Compound & Space group & Case & Functional & Remark & Result \\
\hline
CaTlSbCl6 & P312 & - & HSEsol & - & calculated energy gap 3.90 eV \\
cubic BaPdGe & P2$_{1}$3 & (110) surface, 14.3 Å slab & DFT-HSE06 & doubtful: it includes the strain energy of another functional's geometry & surface energy per unit area 0.78 J/m^2 \\
orthorhombic MgY$_{3}$Pd$_{2}$CuAl$_{2}$ & Amm2 & (110) surface, 7.5 Å slab & DFT-HSE06 & - & near-Fermi-level density of states (DOS, window half-width ≈ 0.2 eV) 0.484 states/eV per atom \\
orthorhombic WP$_{2}$ & - & lithium dopant on a tungsten site, 12.5% Li substitution & DFT-r2SCAN & - & near-Fermi-level density of states (DOS, window half-width ≈ 0.4 eV) 0.235 states/eV per atom \\